- ordered Ta0.5Nb0.5C (P-6m2): r2SCAN bulk modulus 292 GPa
- CuAu3 (Pm-3m), on the lattice of LiAu3: LDA bulk modulus 183 GPa
- rock-salt SrTe, +1.2% biaxial strain in the (110) plane: PBEsol bulk modulus 33 GPa [experiment: unstrained SrTe (Fm-3m): bulk modulus 40 GPa]
- Ga2AlP2Sb (Cm): PET-OMat-S+D3(BJ) (machine-learned potential) bulk modulus 70 GPa
- AuGaO2 (R-3m): PBEsol bulk modulus 176 GPa
- Pt2Cu3 (P-3m1): PBEsol bulk modulus 169 GPa
- Zr2VCN2 (P3m1): PBEsol bulk modulus 266 GPa
- AlN (F-43m): PBEsol bulk modulus 202 GPa [experiment: AlN (P63mc): bulk modulus 201 GPa (ceramic, hot pressed, 1% porosity)]
- NbMo2B6 (R-3m): PET-OMAD-S (machine-learned potential) bulk modulus 272 GPa
- CoGe (Pm-3m): r2SCAN bulk modulus 174 GPa
- rock-salt NaF: PBEsol bulk modulus 50 GPa [experiment: bulk modulus 48 GPa (rocksalt, adiabatic)]
- Ti2CuAl (P4/mmm): MACE-MPA-0 (machine-learned potential) bulk modulus 117 GPa
- galena (PbS) (Fm-3m): LDA bulk modulus 65 GPa [experiment: bulk modulus 52.9 GPa]
- antifluorite Mg2Sn: PBE (remark: doubtful: differences from other cells or methods may come from unequal k-meshes, smearings or other settings) bulk modulus 42 GPa [experiment: bulk modulus 41 GPa]
- thortveitite (Sc2Si2O7): PET-OMAD-S (machine-learned potential) bulk modulus 164 GPa
- Ge5C3 (P-43m): PBEsol bulk modulus 135 GPa